First-principles data

r2SCAN+rVV10 predicts that the band of the O-H stretch of hydrogen-bonded OH bonded to Si (mixed with the O-H stretch of weakly hydrogen-bonded OH bonded to Hf and Si; one mode per cell) at the reacting site after the step O-HfCl3* + Me2NNH2 → O-HfCl2(NHNMe2)* + HCl (earlier: HfCl4 binds at O-H and loses Cl as HCl) on hydroxylated α-cristobalite SiO2(101) (single silanols, 4.9 OH/nm²) (1.6 nm² cell) (remark: such values missed their lab check in r2SCAN+rVV10; the product may have lower forms) has a vibrational frequency in the harmonic approximation of 3658 cm-1 and a harmonic freq. (deuterated, H → D) of 2665 cm-1.

r²SCAN gives tungsten on the hafnium site paired with aluminum on the hafnium site in monoclinic HfO2 in P2_1/c (in its lowest form at each charge) (remark: not checked against measurements) a lowest principal value of the elastic dipole tensor for q = +1, EF = E_VBM (positive = expansive) of -19.2 eV, a middle eigenvalue of the elastic dipole tensor, charge state +1, EF at the valence band maximum (positive for lattice expansion) of -15.4 eV and a highest elastic dipole principal value for the defect with charge +1, Fermi level at the top of the valence band (expansion positive) of -5.4 eV.